crystal, method, remark, result
"SrF2 (110) covered by Ca3SnO (110), fit 2", r2SCAN+rVV10, -, ideal work of separation 0.575 J/m2; shortest film–substrate distance 2.26 angstrom; interfacial dipole energy 1.54 eV
"HoAs (100) covered by Sn (101), fit 2", r2SCAN+rVV10, -, ideal work of separation 0.889 J/m2; shortest film–substrate distance 2.70 angstrom; contact potential difference V_CPD 0.289 eV
KBiS2 (10-14) covered by Pt (111), r2SCAN+rVV10, this method failed a lab check: work of separation, ideal work of separation 1.55 J/m2
C49 zirconium disilicide, DFT (r2SCAN), -, K_0 130 GPa